First-principles data

CuY2C (C2/m), no spin
functional: r2SCAN
mass per unit volume: 5.31 g/cm³
E_coh per atom: 5.22 eV atom⁻¹
total density of states (TDOS) at EF: 0.607 per eV per atom

V3W5Cu2 (P4mm)
functional: r2SCAN
mass per unit volume: 14.06 g/cm³
E_coh per atom: 6.08 eV atom⁻¹
total density of states (TDOS) at EF: 0.637 per eV per atom

NiTaB (Pnma)
functional: r2SCAN
mass per unit volume: 12.79 g/cm³
decomposition energy ΔEd (compound minus competing phases): -29 meV per atom
E_coh per atom: 6.94 eV atom⁻¹
total density of states (TDOS) at EF: 0.08 per eV per atom

Ta3YN6 (R3)
functional: r2SCAN
mass per unit volume: 9.78 g/cm³
decomposition energy ΔEd (compound minus competing phases): 54 meV per atom
E_coh per atom: 7.06 eV atom⁻¹